Calculated properties

r2SCAN+rVV10 gives monoclinic C12H9EuN2O8 [#9] a theoretical smallest direct gap of 0.10 eV.
r2SCAN gives cubic Pt7Ru [#225] an Im ε_inter at ħω = 0.5 eV of 233, an Im ε_inter at ħω = 0.75 eV of 149, an Im ε_inter at ħω = 1 eV of 86, an Im ε_inter at ħω = 1.25 eV of 56, an Im ε_inter at ħω = 1.5 eV of 38 and an Im ε_inter at ħω = 2 eV of 24.
r2SCAN+rVV10 gives Ca2MgBr6 [C2/m] a volume of 30.4 Å^3/atom.
r2SCAN predicts that monoclinic PdRhZr [#8] has a L* of 77, a CIELAB a* of 2, a b* of 0.00 and a C* (CIELAB color) of 2.
r2SCAN+rVV10 gives rhombohedral Br3Li [#166] an average Bader volume of Li of 3.8 Å³ and an average Bader volume of Br of 35.5 Å³.
r2SCAN gives monoclinic AlBa2EuO5 [#4] an occupation n_3p per Al atom of 0.7, an occupied Al 3p band center relative to the valence band maximum of -3.53 eV, an occupation n_2p per O atom of 5.1 and an occupied O 2p band center relative to the valence band maximum of -2.51 eV.
r2SCAN gives Ca3Au4Sn [R-3m] an average Bader volume of Ca of 13.1 Å³, an average Bader volume of Au of 29.3 Å³ and an average Bader volume of Sn of 24.2 Å³.
r2SCAN+rVV10 gives Ba2PaSe2S2 [I4/mmm] a NN Pa–S separation of 2.61 Å, a NN Pa–Se separation of 2.79 Å and a NN Ba–Se separation of 3.19 Å.
r2SCAN predicts that monoclinic Ba4GaPd [#15] has an average net Bader charge per Ba atom of 0.89 e, an average net Bader charge per Pd atom of -1.50 e and an average net Bader charge per Ga atom of -2.04 e.
r2SCAN+rVV10 gives Cs2MnPo2 [Ibam] a density-of-states mass of conduction electrons of 0.27 m_e, an electron effective density of states (Nc) at room temperature of 3.6e+18 cm^-3, an energy difference from the first conduction band to the next with the same spin of 0.52 eV, a hole mass of 3.8 m_e, a density-of-states mass m_d* for holes of 6.3 m_e and a valence-band effective DOS at room temperature of 4e+20 cm^-3.
r2SCAN gives orthorhombic HfNiSi2 [#71] a minimum Si–Si interatomic distance of 2.30 Å, a NN Ni–Si separation of 2.32 Å and a NN Hf–Si separation of 2.65 Å.
r2SCAN predicts that tetragonal Cd11Eu [#141] has a site-resolved magnetic moment (Eu) of 6.97 μ_B.
r2SCAN gives Nb2Ru5Ir [Pbam] an Im ε_inter at ħω = 0.5 eV of 97, an Im ε_inter at ħω = 0.75 eV of 52, an Im ε_inter at ħω = 1 eV of 52, an Im ε_inter at ħω = 1.25 eV of 36, an Im ε_inter at ħω = 1.5 eV of 25 and an Im ε_inter at ħω = 2 eV of 30.
r2SCAN gives orthorhombic basic lanthanum carbonate [#19] a NN H–O separation of 0.97 Å, a NN C–O separation of 1.28 Å and a NN La–O separation of 2.41 Å.
r2SCAN predicts that monoclinic LiO5Pa2 [#15] has an average Bader volume of Li of 2.8 Å³, an average Bader volume of Pa of 15.4 Å³ and an average Bader volume of O of 12.4 Å³.
HSE06 gives tetragonal As2BaNiTi [#119] a theoretical smallest direct gap of 0.42 eV, a bandgap calculated with spin–orbit coupling (SOC) of 0.35 eV and a theoretical minimum direct band gap with spin-orbit coupling of 0.40 eV.